DFT results

LaCl3(10-10) surface, reaction La* + 3 Cl* + SMe2(g) → La vacancy + LaCl3(SMe2)(g) at a top La atom (originally bonded to 8 Cl), 1.96 nm² cell
functional: r2SCAN+rVV10
remark: not checked against measurements
energy change of the overall reaction per etched atom: 3.82 eV

initially bare W(110), after adding 14.2 O per nm², one impact of a neutral 15 eV Ar atom, incident along the normal, on a line that passes 1.43 Å from O 1.2 Å above the top and 1.75 Å from O 1.2 Å above the top, slab at 0 K, depths below the host's highest atom, negative above it
functional: r2SCAN molecular dynamics
remark: one trajectory, not a mean
depth of the impinging particle after 64.6 fs of simulation time: -2.19 Å
depth of the impinging particle after 77.4 fs of simulation time: -2.84 Å
depth of the impinging particle after 89.4 fs of simulation time: -3.48 Å
depth of the impinging particle after 101.3 fs of simulation time: -4.12 Å
depth of the impinging particle after 113.1 fs of simulation time: -4.76 Å

gaseous AsMe2(NiPr2), name: (diisopropylamino)dimethylarsine
functional: ωB97X-D3(BJ)
centre-to-ligand As–C distance: 1.954 Å
distance between the arsenic and nitrogen atoms: 1.834 Å
C–As–C valence angle: 97 °
smallest C–As–N bond angle: 100 °
widest C–As–N angle: 102 °

substitutional nitrogen impurity (N_O) in an amorphous oxide of In and Ga in the atomic ratio 1:5, mean over sites
functional: DD-PBE0
remark: a learned potential made the glass; not checked against measurements, and a related check on crystals missed; the sites that gave a value needn't be typical
energy of reaction of ½N2 with the oxygen vacancy of charge +2 to give a filled site of charge -1 (Fermi level at the bottom of the conduction band, negative if energetically favourable): -2.88 eV

ordered In0.25Al0.75P (space group P-43m, No. 215), copper incorporated on the aluminum sublattice, an ordered alloy
functional: r2SCAN with HSE06 band edges
remark: this method missed its lab check
lower end of the stable charge-state range: -2 e

individual Mn adatom on Ir(111) at +1.5% (tensile) in-plane biaxial strain
functional: transition-state theory on RPBE with r2SCAN+rVV10's prefactor
remark: not checked against measurements
hopping rate per path in the easiest direction at 25 °C: 1.2e+09 s⁻¹
hopping rate per path in the easiest direction at 100 °C: 5.5e+09 s⁻¹
hopping rate per path in the easiest direction at 250 °C: 3.2e+10 s⁻¹
hopping rate per path in the easiest direction at 400 °C: 8.5e+10 s⁻¹

bare Mo(110), band of the skeletal bend at CH bonded to two C and two Mo (2 modes per cell) at the reacting site after the step RuCp2 → Ru(C5H5)* + C5H5*, 1.1 nm² cell
functional: rev-vdW-DF2
remark: such values missed their lab check in r2SCAN+rVV10; the product may have lower forms
intensity-weighted average harmonic wavenumber: 553 cm^-1

MoS2, S knock-on, 2H polytype, bonded to 3 Mo, 150-atom cell at 0 K, at r2SCAN+rVV10's lattice, kicked about 3° off the line of one of its bonds, away from that neighbour, 98° from pointing at a bonded neighbour, 133° from the c axis, on a line that passes 0.2 Å from the S atom 4.8 Å ahead, one trajectory after a recoil of 9.09 eV
functional: RPBE on r2SCAN geometries
remark: not checked against measurements
E_stored (relaxed defect configuration): 5.85 eV

amorphous Ga-Zn oxide (Ga:Zn = 1:2), Ga atom (bonded to 4 O; 3.19 Å from the defect) at an O vacancy holding two H (charge +2; as one H on metal and a hydroxyl; the missing O was bonded to 1 Ga and 3 Zn; nearest metals Ga at 1.7 Å, Zn at 2.1 Å, Zn at 2.3 Å, Zn at 2.9 Å and Ga at 3.4 Å)
functional: LAK on r2SCAN geometries
remark: such values missed their lab check; a learned potential made the glass; the sign means little, as η is near 1
⁷¹Ga quadrupolar coupling constant C_Q: -11.0 MHz

nitrogen substituting for oxygen near the interface of amorphous Al2O3 on amorphous InGa3Zn2O8, 2.5 Å into the amorphous InGa3Zn2O8 from interface 1
functional: TASK
remark: one site in one model; shallow levels aren't counted; includes a wider rearrangement of the stack; a more oxidized form may be more stable
equilibrium charge state for EF = E_VBM of a-InGa3Zn2O8: 5 e
charge state of lowest formation energy at the conduction band minimum of amorphous InGa3Zn2O8: -1 e

AlN(0001) with its top Al layer fully capped by OH and H2O in a 3:1 ratio, F atom (no bond to the surface; accepting 3 H bonds from O) of reacted HF (split into F (with no bond to the surface) and H (on O)), coverage 1.00 per nm²
functional: r2SCAN+rVV10
remark: the slab has an unscreened polarization field; the surface is metastable, as it has a lower form; other products may be lower
shortest H···acceptor distance among hydrogen bonds accepted from O: 1.31 Å
height relative to the topmost heavy atom of the surface before adsorption: 1.5 Å

MgZnO2 (Pmc21) with Hf on 3.12% of the Zn sites (6.6×10²⁰ cm⁻³), ordered alloy, periodic array of neutral dopants, at the undoped r2SCAN lattice, site symmetry m
functional: r²SCAN
remark: not checked against measurements
avg. NN bond length at the Hf atom: 2.019 Å
d_min(Hf–NN): 1.936 Å
largest first-shell Hf–neighbor separation: 2.087 Å
displacement Δr of Hf relative to the host lattice site: 0.18 Å
average first-nearest-neighbor (1NN) distance at the host site prior to substitution: 1.982 Å